Computed values

Compound	Theory	Remark	Hole barrier [eV]
RuZr on amorphous SiO2	r²SCAN with HSE06 band edges	a learned potential made the glass; doubtful	5.495
amorphous Nb0.9Zr0.1O2.45 on GaN	r²SCAN with hybrid band edges	a learned potential made the glass	1.379
Pt₃Ta/a-HfSiO₄ interface	r²SCAN with HSE06 band edges	a learned potential made the glass; doubtful	3.867
RuO₂(110)/monolayer BiOBr	r²SCAN+rVV10 with HSE06 band edges	this method failed a lab check: a barrier's change between two contacts, against spectra	2.762
CaNb/a-HfSiO₄ interface	r²SCAN with HSE06 band edges	a learned potential made the glass; doubtful	5.135
Nb₃Pt/a-SiO₂ interface	r²SCAN with HSE06 band edges	a learned potential made the glass; doubtful	5.114
Zr₃Pb/a-ZrO₂ interface	r²SCAN with HSE06 band edges	a learned potential made the glass; doubtful	4.201
crystalline AlMo on amorphous ZrO2 with 2 O/nm² between them	r²SCAN with HSE06 band edges	a learned potential made the glass; doubtful	4.217
Ru₃V/a-ZrO₂ interface	r²SCAN with HSE06 band edges	a learned potential made the glass; doubtful	3.636
P6₄22 TaSi₂(10-10) on Pna2₁ BiInO₃(100)	r²SCAN+rVV10 with HSE06 band edges	this method failed a lab check: a barrier's change between two metals on one substrate	2.63
CaIn/a-SiO₂ interface	r²SCAN with HSE06 band edges	a learned potential made the glass; doubtful	6.237
monolayer BiOBr on Rh(111)	r²SCAN+rVV10 with HSE06 band edges	this method failed a lab check: a barrier's change between two contacts, against spectra	3.436
crystalline IrRe/a-Al₂O₃ interface	r²SCAN with HSE06 band edges	a learned potential made the glass; doubtful	3.627
a-NdO₁.₀₉N₀.₂₇/GaN heterojunction	r²SCAN with hybrid band edges	a learned potential made the glass; 4f levels left out	-0.693
crystalline Ti₃TaC₄/a-ZrO₂ interface	r²SCAN with HSE06 band edges	a learned potential made the glass; doubtful	3.594
crystalline Nb₃TiN₄/a-HfO₂ interface	r²SCAN with HSE06 band edges	a learned potential made the glass; doubtful	4.319
Zn₃Fe/a-HfO₂ interface	r²SCAN with HSE06 band edges	a learned potential made the glass; doubtful	4.049
largely disordered Ca₃Ru/a-Al₂O₃ interface	r²SCAN with HSE06 band edges	a learned potential made the glass; doubtful	5.116
AlZr/a-Al₂O₃ interface	r²SCAN with HSE06 band edges	a learned potential made the glass; doubtful	4.637
a-Tb₂O₃/4H-SiC heterojunction	r²SCAN with hybrid band edges	a learned potential made the glass; 4f levels left out	2.427
Be₃Tl/a-ZrO₂ interface	r²SCAN with HSE06 band edges	a learned potential made the glass; doubtful	4.267
a-Si₀.₉Zr₀.₁O₁.₂₂N₀.₅₂/4H-SiC heterojunction	r²SCAN with hybrid band edges	a learned potential made the glass	1.278
a-Ba₀.₆Al₀.₄O₀.₇₃N₀.₃₁/GaN heterojunction	r²SCAN with hybrid band edges	a learned potential made the glass	-0.75
a-Zr₀.₆Si₀.₄O₁.₇₁N₀.₁₉/GaN heterojunction	r²SCAN with hybrid band edges	a learned potential made the glass	1.002
crystalline Ti/a-HfSiO₄ interface, interfacial oxygen 7 nm⁻²	r²SCAN with HSE06 band edges	a learned potential made the glass; doubtful	4.58
a-Sn₀.₈Zr₀.₂O₂/4H-SiC heterojunction	r²SCAN with hybrid band edges	a learned potential made the glass	2.026
crystalline W₃Nb/a-HfSiO₄ interface, interfacial oxygen 2 nm⁻²	r²SCAN with HSE06 band edges	a learned potential made the glass; doubtful	4.354
a-Al₀.₅Si₀.₅O₁.₂₇N₀.₃₂/4H-SiC heterojunction	r²SCAN with hybrid band edges	a learned potential made the glass	2.06
amorphous Zr0.6Ti0.4O2 on 4H-SiC	r²SCAN with hybrid band edges	a learned potential made the glass	2.018
amorphous Sr0.9Ga0.1O1.05 on GaN	r²SCAN with hybrid band edges	a learned potential made the glass	0.173
a-Sr₀.₇Sc₀.₃O₁.₁₅/4H-SiC heterojunction	r²SCAN with hybrid band edges	a learned potential made the glass	1.89
crystalline RuTi/a-Al₂O₃ interface, interfacial oxygen 7 nm⁻²	r²SCAN with HSE06 band edges	a learned potential made the glass; doubtful	3.977